DFT results

Hf<sub>2</sub>ZrAs (130) surface [Cmcm]
functional: r²SCAN
work function: 4.0 eV

BaMgSi [P4/nmm]
functional: r²SCAN
energy of formation: -0.5 eV/atom

Mn<sub>6</sub>Co<sub>5</sub>Ge [Imm2]
functional: r²SCAN
energy of formation: -0.2 eV/atom

UFeB<sub>4</sub> (010) surface [Pbam]
functional: r2SCAN+rVV10
work function: 4.3 eV